[r2SCAN] amorphous InGaZnO₄, O atom (bonded to 1 In and 2 Ga; 2.62 Å from the defect) at an O vacancy holding two H (charge 0; as two H on metals; the missing O was bonded to 2 In, 1 Ga and 1 Zn; nearest metals In at 2.1 Å, Zn at 2.2 Å, Ga at 2.3 Å, In at 2.6 Å and Zn at 3.0 Å) (remark: not checked against measurements; a learned potential made the glass; with the core hole its sign may differ): initial-state O 1s binding-energy shift (relative to its element's mean in the defect-free film) = -0.24 eV, initial-state O 1s binding-energy shift (relative to the same atom without the defect) = 0.31 eV